Simulation summary

| Crystal | Space group | System | Theory | Remark | Result |
|---|---|---|---|---|---|
| H2S adsorbed on hydroxylated tetragonal SrTiO3(001), SrO-ended, with 3.3 OH that bridge two Sr and 3.3 lattice OH per nm² | - | coverage 0.83 per nm², reacted: split into SH (on Sr) and H (on O), 1 S-H bond opened | RPBE-D3//r²SCAN+rVV10 | not checked against measurements; the real surface's reconstruction is left out; the surface is metastable, as it has a lower form; other products may be lower | adsorption energy of the reacted state relative to the gas-phase molecule (negative if exothermic) -1.22 eV |
| cyclo[C(CH₂CH₃)(SiH₂)CHCHCHCH]* on Si-terminated CoSi₂(111) | - | - | rev-vdW-DF2 | - | net QTAIM charge on the adsorbate -0.39 e; ΔWF on adsorption, 1.12 nm² per adsorbate -0.84 eV; highest unscaled harmonic adsorbate frequency ω_max 3104 1/cm |
| SnO₂ (space group P42/mnm) with 2.08% of the Sn atoms replaced by Ge (5.7×10²⁰ cm⁻³) | - | periodic charge-neutral doping, pristine r2SCAN lattice constants, SOC not included | r2SCAN meta-GGA | not checked against measurements | impurity scattering potential for electrons (rms matrix element times cell volume) at q = 0.57 Å⁻¹ and 1.07 eV from the conduction band edge 6 eV Å³ |
| gas-phase WCl₂(OH) fragmentation yielding WCl₂ and OH | - | - | PBE0-D3(BJ)//ωB97X-D3(BJ) | not checked against measurements; a ground state's spin is unsure | bond dissociation energy at 0 K 4.76 eV |
| AlCl₃F* → AlCl₃* + F* on Al/Rh-terminated RhAl(110) | - | - | optB88-vdW//rev-vdW-DF2 | the same calculation in rev-vdW-DF2 missed its lab check; only an estimate, as no saddle converged | transition-state energy relative to the adsorbed reactant 1.36 eV |
| Lu₃BC₃ | #63 | crystal structure from r²SCAN, cell edges a, b, c in order of increasing length | LAK + Boltzmann transport with a constant relaxation time | the same calculation in r2SCAN missed its lab check on Hall coefficients for a constant mean free path | low-field ordinary Hall constant at 295 K for a field applied along the a direction (positive if hole-like) -20.8 ×10⁻¹⁰ m³/C; ordinary low-field Hall coefficient RH for B ∥ b at 295 K (negative for electrons) -17.6 ×10⁻¹⁰ m³/C; 295 K low-field ordinary Hall coefficient (B along c, electrons negative, holes positive) 38.1 ×10⁻¹⁰ m³/C; orientation-averaged normal Hall coefficient at 295 K (low field, negative for n-type conduction) -0.090 ×10⁻¹⁰ m³/C |
| atomic Cl adsorbed on Al/Ni-terminated NiAl(110) precovered with 7.5 AlCl per nm² | - | lateral cell area: 0.94 nm² | rev-vdW-DF2 | this method missed its lab check on clean surfaces; the layer rearranges into a higher form than its reference, and a lower one may exist; an adsorbed state may be short-lived | adsorption energy E_ads (negative = bound) -2.10 eV; shift in adsorption energy vs. the clean surface (positive if weaker) 1.23 eV |
| NiSi | #62 | Y_Ni, chemical potentials bounded by the elemental phases or spontaneous vacancy formation, competing compounds not considered | RPBE on r²SCAN geometries | not checked against measurements | solution energy of Y under Ni-rich conditions, relative to bulk Y 3.15 eV; solution energy of Y under Si-rich conditions, relative to bulk Y 2.22 eV |
| amorphous Si3N4 with 4.3 NH2 and 4.3 NH per nm² | - | reaction N-H* + MoO2Cl2 → N-MoO2Cl* + HCl at a full inhibitor layer of CF3C2H4SH (bound by CF3C2H4SH + NH2* → C3H4SF3* + NH3; 3.4 per nm²), less one molecule per cell,, 1.16 nm² cell | r²SCAN+rVV10 | not checked against measurements; its edge-sharing tetrahedra may be unusually reactive; one patch of a glass that a learned potential made; the reference layer relaxed to a lower form; the slab has a lower form | ΔE, separated reactants → adsorbed products 0.00 eV; overall energy change of reaction from isolated reactants to isolated products 0.49 eV |
| HfO₂ | #137 | As_O, using elemental reference phases for the atomic chemical potentials | rev-vdW-DF2 with HSE06 band edges | not checked against measurements | formation energy with the Fermi level at midgap 8.35 eV; ground-state defect charge for EF − EV = Eg/2 5 e |
| a-InGaZnO₄ (cooling rate 3 K/ps) | - | Ga atom (bonded to 4 O at 1.83 to 1.92 Å), quenched, defect-free, sample ID 8 | r2SCAN meta-GGA | such values missed their lab check; a learned potential made the glass | ⁷¹Ga quadrupolar coupling constant C_Q 13.2 MHz; electric field gradient asymmetry parameter 0.60 |
| gaseous RhCp(CO)(NCMe) | - | name: (acetonitrile)(carbonyl)(cyclopentadienyl)rhodium | ωB97X-D3(BJ) | - | Hirshfeld charge on Rh 0.19 e; Hirshfeld charge of the cyclopentadienyl ligand -0.18 e; Hirshfeld charge on the CO ligand -0.15 e; Hirshfeld charge on the acetonitrile ligand 0.13 e |
| AlH(CH₃)Cl/CoAl(110) with mixed Al/Co termination | - | - | detailed balance with unit sticking on optB88-vdW//rev-vdW-DF2 | the same calculation in rev-vdW-DF2 missed its lab check on binding energies; some starts fell apart, so it may be short-lived | log₁₀ of the desorption rate coefficient in s⁻¹ at 200 °C -10.3; log₁₀ of the desorption rate coefficient in s⁻¹ at 300 °C -5.5; log₁₀ of the desorption rate coefficient in s⁻¹ at 400 °C -2.2 |
| Ru(0001), with a quarter layer of O in hcp hollows (2×2) | - | Cl atom (bonded to 3 Ru of the surface) of reacted MoCl5 (split into Cl4Mo (on Ru) and Cl (on Ru)), coverage 0.99 per nm² | RPBE ΔSCF on r²SCAN+rVV10 geometries | not checked against measurements; other products may be lower | ΔBE(Cl 2p3/2) vs. Cl bonded to H in HCl(g) (adsorbate-free surface work function Φ added) -3.92 eV |
| freestanding 6-cation-layer (100) slab cleaved from bulk C2/m β-Ga₂O₃ | - | indexed with a = 12.2 Å, b = 3.0 Å, c = 5.8 Å, slab cell relaxed in plane, per-area values normalized to the as-cut area, no adsorbates | one-shot HSE06 on r²SCAN+rVV10 orbitals and geometries | this method missed its lab check; the k-mesh can miss a band edge | ionisation energy I from bulk Ev (mean of top and bottom faces) 8.21 eV |
| B3-type ZnO with Ca at 25% cation-site occupancy | - | unstressed, disorder represented by a single Zn₃₆Ca₁₂O₄₈ quasirandom cell | r²SCAN+rVV10 | - | average volume per cation 25.67 Å³ |
| α-cristobalite SiO₂(101) with 4.9 Q³ silanols/nm² | - | Si atom (in C7H9O2Si; bonded to 2 O and C, and to O of the surface) of the adsorbed product of the step O-SiPh(OMe)2* + H2O → O-SiPh(OH)(OMe)* + MeOH (earlier: SiPh(OMe)3 binds at O-H and loses OMe as MeOH), 0.61 nm⁻² coverage | PBEsol ΔSCF on r²SCAN+rVV10 geometries | not checked against measurements; the product may have lower forms | core-level Si 2p3/2 binding-energy shift (relative to Si bonded to 3 O and C in gaseous SiPh(OMe)3) 0.53 eV |
| a-Al₂O₃/a-InGaZnO₄ stack | - | O atom (bonded to 1 H at 0.98 Å, 1 Ga at 1.91 Å and 1 Zn at 1.92 Å; bonded to the added H; 1.7 Å into the amorphous InGaZnO4 from the interface) at an O vacancy with added 2 H (charge +4; 1.8 Å into the amorphous InGaZnO4 from the interface) in a stack | PBEsol ΔSCF on HSE06 geometries | atoms' shifts narrowly missed their lab check; one small model of the interface; includes a wider rearrangement of the stack; atoms move off their sites; the passivant doesn't stay bonded at the defect; the defect has rebonded away from its first site | O 1s BE shift vs. the same atom without the defect 3.07 eV; O 1s chemical shift due to initial-state effects, relative to the same atom in the defect-free system 2.54 eV; core-hole screening contribution to the O 1s shift with respect to the same atom in the absence of the defect 0.53 eV |
| gaseous Mo(O)Et | - | name: ethyloxomolybdenum | B2GP-PLYP-D3(BJ)//ωB97X-D3(BJ) | not checked against measurements; a ground state's spin is unsure | adiabatic ionization energy (rearranged cation) 7.05 eV |
| wurtzite GaN | #186 | Ca_Ga, direction-averaged, q = -1, n_def = 1e20 cm⁻³, carrier-phonon scattering not included | PBEsol (partly with r²SCAN force constants) + T-matrix and Boltzmann transport | the same calculation in r2SCAN missed its lab check on dopants that give free carriers; the defect's scattering is probably a little low | reduction in lattice thermal conductivity at 300 K 43 %; excess thermal resistivity at 300 K 3.3 m K/kW |
| Cu self-diffusion along the Σ13 (510)[001] symmetric tilt grain boundary in fcc Cu | - | - | RPBE | the same calculation in r2SCAN missed its lab check | activation energy Q for diffusion parallel to [001], incl. any defect formation 0.36 eV; activation energy Q for diffusion parallel to [1-50], incl. any defect formation 1.27 eV |
| MoOCl₄···C₆H₅OH reactant complex on the gas-phase pathway to MoO(OC₆H₅)Cl₃ + HCl | - | singlet; second reactant: a molecular model of a phenolic hydroxyl; surface modeled: an oxidised carbon mask, or a resist | PBE0-D3(BJ)//ωB97X-D3(BJ) | not checked against measurements | H − H(separated reactants) at 298 K -46.4 kJ mol⁻¹ |
| Ge-I | - | N_Ge-P_Ge complex, exp. lattice, q = 0, C3v | r2SCAN meta-GGA | - | N–Ge separation averaged over 3 neighbours of the defect's nitrogen atom (64-site supercell, single-k-point sampling) 1.945 angstrom; P–Ge separation averaged over 3 neighbours of the defect's phosphorus atom (64-site supercell, single-k-point sampling) 2.365 angstrom; total magnetic moment (spin contribution) 0 μ_B |
| amorphous In-Ga-Zn oxide (In:Ga:Zn = 1:1:2) | - | Zn atom (neighbours O at 1.91, 1.93 and 1.98 Å; H at 1.80 Å; nearest metal Zn at 2.67 Å; 1.8 Å from the defect) at interstitial H (charge 0; as H on metal; nearest metals Zn at 1.8 Å, Zn at 1.8 Å, Ga at 2.5 Å, Zn at 2.9 Å and Zn at 3.0 Å) | LAK on r²SCAN geometries | a learned potential made the glass; the structure isn't a minimum in HSE06; the isotropic part lacks core polarization; this form is never the stable one in HSE06 | Fermi contact term a_iso for ⁶⁷Zn -40.2 MHz; ⁶⁷Zn hyperfine tensor eigenvalue closest to zero -25.0 MHz; zinc-67 principal hyperfine parameter A of intermediate magnitude -41.0 MHz; principal ⁶⁷Zn hyperfine coupling constant of largest magnitude -54.5 MHz |